crystal & symmetry & system & theory & remark & result \\
\hline
AlCu$_{2}$GaS$_{4}$ & No. 164 & neutral interstitial F atom, supercell of 32 atoms & DFT (PBE) & - & largest host-atom relaxation distance 0.181 Å \\
NaCrSe2 & R-3m & (11-20) surface, 7.4 Å film & r2SCAN meta-GGA & - & largest atomic spin magnetic moment 3.023 Bohr magnetons \\
AlIn$_{2}$PSb$_{2}$ & No. 44 & (010)-oriented surface, t$_{film}$ = 8.8 Å & HSE06 hybrid DFT & - & calculated E$_{g}$ 1.07 eV \\
GeSSe$_{3}$Sn & No. 6 & two-dimensional crystal, 1 monolayer & SCAN & doubtful: it includes the strain energy of another functional's geometry & enthalpy of formation -0.21 eV per atom \\